rev-vdW-DF2 run on Hf adatom on free-standing monolayer 2H-WSe2 (remark: the same atoms are lower as another defect; not checked against measurements) finished: binding energy of the free neutral atom to the sheet (positive if bound) = 1.63 eV
r2SCAN+rVV10 run on an adatom of S on the Se face on free-standing monolayer MoSSe (Janus 2H) (remark: not checked against measurements) finished: binding energy of the free neutral atom to the sheet (positive if bound) = 1.74 eV